DFT results

CH$_2$C(CH)OH adsorbed on the Ru(10$\bar{1}$1) surface by r2SCAN+rVV10//rev-vdW-DF2 (remark: the same calculation in rev-vdW-DF2 missed its lab check) => formation energy referenced to gas-phase CH$_4$, H$_2$O and H$_2$ 2.25 eV
nitrogen-on-oxygen substitutional defect in Ga$_2$O$_3$ (amorphous), at an O site originally bonded to Ga at 1.83 Å, Ga at 1.90 Å, Ga at 1.93 Å, Fermi level at the conduction band minimum, against ½N2 and ½O2 by DD-PBE0 (remark: a learned potential made the glass; not checked against measurements, and a related check on crystals missed; a single hole may be bound too weakly; one site in one model) => formation energy in charge state 0 4.58 eV
adsorbed Ir(CH$_3$NC(CH$_3$)NCH$_2$) on Ir(111) by rev-vdW-DF2 (remark: this method missed its lab check) => formation energy ΔE$_f$ with respect to solid iridium and gaseous CH$_4$, NH$_3$ and H$_2$ 4.52 eV
O adatom on Rh(111) precovered with 4.0 Cl atoms per nm², 1.01 nm² cell by rev-vdW-DF2 (remark: this method missed its lab check on clean surfaces) => formation energy relative to H$_2$O(g) and H$_2$(g) 0.55 eV, adsorption energy relative to that on the clean surface (positive = destabilized) 0.34 eV
interstitial Cl in a non-crystalline In-Ga-Zn mixed oxide (In:Ga:Zn = 3:2:1 by moles of metal), at a site where it rests at charge -1 as a chloride ion, with Cl bonded to Zn at 2.29 Å, Ga at 2.57 Å, Fermi level at the conduction band minimum, against ½Cl2 by DFT (r2SCAN) (remark: a learned potential made the glass; not checked against measurements; one site in one model) => formation energy in charge state -1 0.06 eV
N$_2$ as a molecular interstitial in an amorphous oxide with cation composition In:Zn = 2:1, at a site beside a void where it rests at charge 0 as an N2 molecule, with N bonded to no metal, and N bonded to no metal, Fermi level at the conduction band minimum, against N2 gas by HISS (remark: a learned potential made the glass; not checked against measurements; without dispersion; one site in one model) => formation energy in charge state 0 0.61 eV
interstitial F in a non-crystalline In-Ga-Zn mixed oxide (In:Ga:Zn = 2:2:1 by moles of metal), at a site where it rests at charge -1 as a fluoride ion, with F bonded to In at 2.13 Å, In at 2.16 Å, Fermi level at the conduction band minimum, against ½F2 by hybrid DFT (HSE06) (remark: a learned potential made the glass; not checked against measurements; one site in one model) => formation energy in charge state -1 -2.97 eV
CH3NCH adsorbed on Si-terminated HfSi(210) (axes b < c < a) by RPBE//rev-vdW-DF2 (remark: the same calculation in rev-vdW-DF2 missed its lab check) => formation energy referenced to gas-phase CH$_4$, NH$_3$ and H$_2$ 2.93 eV
CCO adsorbed on the W(110) surface by RPBE//rev-vdW-DF2 (remark: the same calculation in rev-vdW-DF2 missed its lab check) => formation energy referenced to gas-phase CH$_4$, H$_2$O and H$_2$ 2.53 eV
an O vacancy near the interface of amorphous Al2O3 on amorphous InGaZn4O7, 3.8 Å into the amorphous InGaZn4O7 from interface 2, at a site bonded to 1 Ga + 1 In + 1 Zn, Fermi level at the VBM of amorphous InGaZn4O7, against O2 molecules by hybrid DFT (HSE06) (remark: one site in one model; not checked against measurements) => defect formation energy in charge state +1 2.41 eV, defect formation energy in charge state 0 3.82 eV
atomic Si adsorbed on Co/Si-terminated CoSi(100) precovered with 7.7 O per nm², 1.17 nm² cell by optB88-vdW//rev-vdW-DF2 (remark: the same calculation in rev-vdW-DF2 missed its lab check on clean surfaces; the layer rearranges into a lower form than its reference; the layer has a lower arrangement that the search missed) => formation energy relative to SiH$_4$(g) and H$_2$(g) -0.08 eV, adsorption energy relative to that on the clean surface (positive = destabilized) 0.08 eV
CH$_3$CH$_2$CH on Al-terminated γ-TiAl(110) by optB88-vdW//rev-vdW-DF2 (remark: the same calculation in rev-vdW-DF2 missed its lab check) => formation energy relative to CH$_4$(g) and H$_2$(g) 1.84 eV
BO(ads) on Mo$_3$Si(110) with Si termination by optB88-vdW//rev-vdW-DF2 (remark: the same calculation in rev-vdW-DF2 missed its lab check) => formation energy referenced to gas-phase BH$_3$, H$_2$O and H$_2$ -1.84 eV
interstitial F in amorphous InGaZnO4 of low density (5.53 g/cm³), at a site where it rests at charge -1 as a fluoride ion, with F bonded to In at 2.20 Å, In at 2.20 Å, Zn at 2.30 Å, Fermi level at the conduction band minimum, against ½F2 by DFT (r2SCAN) (remark: a learned potential made the glass; not checked against measurements; one site in one model) => formation energy in charge state -1 -3.19 eV
NiCl on the Al/Ni-terminated (110) surface of NiAl at an initial CH coverage of 6.4 nm⁻², 0.94 nm² cell by r2SCAN+rVV10//rev-vdW-DF2 (remark: the same calculation in rev-vdW-DF2 missed its lab check on clean surfaces; the surface itself rearranges; the layer rearranges into a lower form than its reference) => formation energy, ΔE$_{form}$, using solid Ni, HCl gas and H$_2$ gas as references -0.58 eV, adsorption energy relative to that on the clean surface (positive = destabilized) -0.19 eV
interstitial Cl in a non-crystalline In-Ga-Zn mixed oxide (In:Ga:Zn = 3:1:1 by moles of metal), mean over sites, Fermi level at the conduction band minimum, against ½Cl2 by DFT (r2SCAN) (remark: a learned potential made the glass; not checked against measurements) => formation energy in charge state -1 -0.59 eV
SiN(CH$_3$)$_2$ adsorbed on tetragonal MoSi$_2$(110) with mixed Mo/Si termination by r2SCAN+rVV10//rev-vdW-DF2 (remark: the same calculation in rev-vdW-DF2 missed its lab check) => energy of formation from CH$_4$(g), NH$_3$(g), SiH$_4$(g) and H$_2$(g) 0.80 eV
CH$_2$CHCH(CH$_2$)O adsorbed on the Mo(110) surface by rev-vdW-DF2 (remark: this method missed its lab check) => formation energy referenced to gas-phase CH$_4$, H$_2$O and H$_2$ 1.95 eV
Hf(N(CH$_3$)$_2$)(NH$_3$) adsorbate on HfN(100) with mixed Hf/N termination by RPBE//rev-vdW-DF2 (remark: the same calculation in rev-vdW-DF2 missed its lab check; the program warned about an electronic state) => formation energy ΔE$_f$ with respect to solid hafnium and gaseous CH$_4$, NH$_3$ and H$_2$ 2.48 eV
cyclo-CH(SiH)CHCHCHCH_ads at the Co/Si-terminated CoSi$_2$(110) surface by RPBE//rev-vdW-DF2 (remark: the same calculation in rev-vdW-DF2 missed its lab check) => formation energy referenced to gas-phase SiH$_4$, CH$_4$ and H$_2$ 6.56 eV
missing O atom near the interface of amorphous Al$_2$O$_3$ with amorphous In$_3$GaZn$_2$O$_8$, 2.3 Å into the amorphous In3GaZn2O8 from interface 1, at a site bonded to 2 Ga + 1 Zn, Fermi level at the VBM of amorphous In3GaZn2O8, against O2 molecules by HISS (remark: one site in one model; includes a wider rearrangement of the stack; not converged with the cell's size; a lower structure may be missing; not checked against measurements) => defect formation energy in charge state +2 -2.56 eV
Mo(NH)Cl adsorbed on Mo/N-terminated β-Mo2N(001) by r2SCAN+rVV10//rev-vdW-DF2 (remark: the same calculation in rev-vdW-DF2 missed its lab check) => formation energy ΔE$_f$ with respect to solid molybdenum and gaseous HCl, NH$_3$ and H$_2$ -1.83 eV
interstitial O in amorphous In-Ga-Zn oxide (In:Ga:Zn = 4:1:1), at a site where it rests at charge 0 as a peroxide ion, with O bonded to In at 2.32 Å, In at 2.35 Å, Zn at 2.49 Å, and O bonded to In at 2.24 Å, In at 2.27 Å, In at 2.62 Å, Fermi level at the conduction band minimum, against ½O2 by HSE06 (relaxed in HSE06) (remark: a learned potential made the glass; not checked against measurements, and a related check on crystals missed; one site in one model; includes a lasting rearrangement of the glass) => formation energy in charge state 0 0.50 eV, formation energy in charge state -1 0.36 eV, formation energy in charge state -2 -0.73 eV
C2 on the Ni/Si-terminated NiSi(010) surface (b < a < c setting) by RPBE//rev-vdW-DF2 (remark: the same calculation in rev-vdW-DF2 missed its lab check; the surface itself rearranges) => formation energy relative to CH$_4$(g) and H$_2$(g) 4.22 eV
O vacancy close to the SiO$_2$/GaN interface for the two polar orientations of GaN, 4.4 Å into the amorphous SiO2 from interface 1, the Ga face, (0001), of GaN against SiO2, at a site bonded to 2 Si, Fermi level at the VBM of GaN, against O2 molecules by hybrid DFT (HSE06) (remark: one site in one model; not checked against measurements) => defect formation energy in charge state 0 5.66 eV
Cu(111) slab with adsorbed atomic Si by RPBE//rev-vdW-DF2 (remark: the same calculation in rev-vdW-DF2 missed its lab check) => formation energy relative to SiH$_4$(g) and H$_2$(g) 0.68 eV
interstitial O in a non-crystalline In-Ga-Zn mixed oxide (In:Ga:Zn = 5:1:6 by moles of metal), at a site where it rests at charge 0 as a peroxide ion, with O bonded to Zn at 2.04 Å, In at 2.22 Å, and O bonded to In at 2.36 Å, In at 2.44 Å, In at 2.47 Å, Fermi level at the conduction band minimum, against ½O2 by HSE06 (relaxed in HSE06) (remark: a learned potential made the glass; not checked against measurements, and a related check on crystals missed; one site in one model; includes a lasting rearrangement of the glass) => formation energy in charge state -1 0.46 eV, formation energy in charge state -2 -0.81 eV
near-interface oxygen vacancy in a-SiO$_2$/a-InGaZnO$_4$, structural model 2, 5.5 Å into the amorphous InGaZnO4 from interface 2, at a site bonded to 3 Ga + 1 In, Fermi level at the VBM of amorphous InGaZnO4, against O2 molecules by hybrid DFT (HSE06) (remark: one site in one model; not converged with the cell's size; a lower structure may be missing; not checked against measurements) => defect formation energy in charge state +2 -2.61 eV
C2 adsorbed on the Ni(111) surface by optB88-vdW//rev-vdW-DF2 (remark: the same calculation in rev-vdW-DF2 missed its lab check) => formation energy relative to CH$_4$(g) and H$_2$(g) 3.64 eV
F_i in a-In$_2$O$_3$, at a site where it rests at charge -1 as a fluoride ion, with F bonded to In at 2.29 Å, In at 2.31 Å, In at 2.35 Å, Fermi level at the conduction band minimum, against ½F2 by hybrid DFT (HSE06) (remark: a learned potential made the glass; not checked against measurements; one site in one model) => formation energy in charge state -1 -2.85 eV
Sc(CH3C(O)CHC(CH2)O)(acac) adsorbed on Al/Sc-terminated Al3Sc(111), acac: acetylacetonate by r2SCAN+rVV10//rev-vdW-DF2 (remark: the same calculation in rev-vdW-DF2 missed its lab check) => formation energy ΔE$_f$ with respect to solid scandium and gaseous CH$_4$, H$_2$O and H$_2$ 5.69 eV
Ti(CH3CH(CH3)O)(CH3C(CH3)O) adsorbed on Si/Ti-terminated C54-TiSi2(131) (axes a < b < c) by r2SCAN+rVV10//rev-vdW-DF2 (remark: the same calculation in rev-vdW-DF2 missed its lab check) => formation energy ΔE$_f$ with respect to solid titanium and gaseous CH$_4$, H$_2$O and H$_2$ -0.11 eV